Computed values

crystal; space group; case; theory; shortest C–As separation, defect charge +1 [angstrom]; shortest C–As separation, defect charge 0 [angstrom]; shortest C–As separation, defect charge -1 [angstrom]
AlAs8Ga7; F-43m; C at an interstitial site, alloy with ordered site occupancies; DFT (r2SCAN); 1.80; 1.84; 1.91